transition-state theory on optB88-vdW//r2SCAN+rVV10 run on amorphous HfO2 with 6.7 OH per nm², reaction O-H* + HfCl4 → O-HfCl3* + HCl at a full inhibitor layer of dichlorodimethylsilane (bound by SiMe2Cl2 + H* → SiC2H6Cl* + HCl; 3.3 per nm²), 1.19 nm² cell, gas at 10 Pa (remark: not checked against measurements; one patch of a glass that a learned potential made; with estimated vibrations) finished: base-10 logarithm of the per-site net rate in s⁻¹ at 150 °C, assuming no competing reactions = -16.3, base-10 logarithm of the per-site net rate in s⁻¹ at 250 °C, assuming no competing reactions = -13.4, base-10 logarithm of the per-site net rate in s⁻¹ at 350 °C, assuming no competing reactions = -11.4